Crystal; Symmetry; System; Theory; Remark; Energy relative to the P-3m1 ordering with 33% unlike pairs [meV/atom]
KFr₂I₃; P-3m1, #164; ordered P-3m1 structure with 17% unlike-atom pairs; CAM-B3LYP; doubtful: it includes the strain energy of another functional's geometry; 0.106